Calculated properties

We ran finite-field PBEsol on those unreacted O-H bonds that were held in place (5 per cell) around the step O-Mo(NMe2)3* → O-MoH(NMe2)2* + MeN=CH2 (earlier: Mo(NMe2)4 binds at O-H and loses NMe2 as HNMe2) on α-cristobalite SiO2(101) with 4.9 single silanols per nm² (1.6 nm² cell) (remark: not checked against measurements; each bond is taken as a local mode) and found that its summed infrared intensity of their stretches (before the step, field normal to the surface) is 16 km/mol.